Simulation summary

When CsMgSb in P4/nmm is calculated with DFT (r2SCAN), the cell volume per atom is 36.7 Å^3/atom. When SnCd₄Mg₁₀Te₁₆ in Pma2 is calculated with r2SCAN+rVV10, the cell volume per atom is 34.0 Å^3/atom. When Au₄Ag₂Pt₃ in P3̄m1 is calculated with r2SCAN+rVV10, the cell volume per atom is 16.3 Å^3/atom. When AlTi₂HfC₂ in P6₃/mmc is calculated with DFT (r2SCAN), the cell volume per atom is 13.6 Å^3/atom. We ran DFT (r2SCAN) on Nb₂HfC₃ in P6₃/mmc and found that its cell volume per atom is 11.6 Å^3/atom. We ran r2SCAN+rVV10 on IrSc₃S₆ in Fdd2 and found that its cell volume per atom is 19.9 Å^3/atom. We ran DFT (r2SCAN) on Al₃VZr₂ in R3̄m and found that its cell volume per atom is 17.9 Å^3/atom. When Mo2GeB2 in Pmmn is calculated with DFT (r2SCAN), the cell volume per atom is 12.4 Å^3/atom.